Crystal & Space group & System & Method & Result \\
\hline
Sc3Hf5N8 & R-3m & neutral Sc-on-Hf antisite (site 2 of 3), 32-atom cell & DFT (PBEsol) & near-Fermi-level density of states (DOS, window half-width ≈ 0.4 eV) 0.236 states/eV per atom \\
SnSSe & C2, monoclinic & neutral Se-on-S antisite defect (Se_S), 36-atom cell, from the pure elements & DFT (PBEsol) & defect formation enthalpy ΔH_f 0.09 eV \\
ordered LaHf0.5Zr0.5Pt & Ibam, orthorhombic & - & DFT (PBEsol) & bulk modulus B_0 96 GPa \\
YCuSi & Pmmm, orthorhombic & - & r2SCAN+D3(BJ) & near-Fermi-level density of states (DOS, window half-width ≈ 0.4 eV) 0.443 states/eV per atom \\
La3Pd2Sn4 & C2/m, monoclinic & - & DFT (PBEsol) & near-Fermi-level density of states (DOS, window half-width ≈ 0.2 eV) 0.584 states/eV per atom \\
La3Pt2NiIn3 & P-62m & - & r2SCAN+rVV10 & near-Fermi-level density of states (DOS, window half-width ≈ 0.2 eV) 0.768 states/eV per atom \\
SrTiF6 (strontium fluorotitanate) & R-3m, rhombohedral & - & r2SCAN+D3(BJ)-ATM & calculated energy gap 4.91 eV \\
Sr5PtAg2 & C2/c, monoclinic & Cd on the Ag site (Cd_Ag), 12.5% Cd & r2SCAN meta-GGA & near-Fermi-level density of states (DOS, window half-width ≈ 0.4 eV) 0.589 states/eV per atom \\